Task: estimate the PBE+D3 result for ordered Mg0.75Zn0.25O [P4/mmm].
Answer: energy of formation -2.4 eV/atom

Q: What does DFT-PBEsol give for Ni2PdTiSi4 [Pm]?
A: The energy of formation is -0.5 eV/atom.